DFT results

adsorbate-free Rh(111) surface, ordered monolayer of the alkyne C12H5F17 (R-C≡CH → RCC* + ½ H2, R = 1H,1H,2H,2H-perfluorodecyl), molecular coverage 2.3 nm⁻², 1 per periodic cell by r2SCAN+rVV10 on rev-vdW-DF2 geometries (remark: not checked against measurements) => ΔE_rxn per molecule (vs uncoated surface + gas, negative if favourable) -3.10 eV, work function of the bare surface 5.24 eV
bimolecular gas-phase exchange WH(O)F3 + AlH3 → WH2(O)F2 + AlH2F by transition-state theory with Eckart tunneling on PW6B95-D3(BJ)//ωB97X-D3(BJ) (ωB97X-V for some structures) (remark: not checked against measurements; in ωB97M-V at 300 °C it's limited by collisions, so only an upper bound; overstated, as the saddle lies below the reactants; the pair may be trapped as a complex) => log₁₀ of the second-order rate constant (cm³ molecule⁻¹ s⁻¹) in the infinite-pressure limit at 100 °C -9.4, log₁₀ of the second-order rate constant (cm³ molecule⁻¹ s⁻¹) in the infinite-pressure limit at 200 °C -9.3, log₁₀ of the second-order rate constant (cm³ molecule⁻¹ s⁻¹) in the infinite-pressure limit at 300 °C -9.3, log₁₀ of the second-order rate constant (cm³ molecule⁻¹ s⁻¹) in the infinite-pressure limit at 400 °C -9.2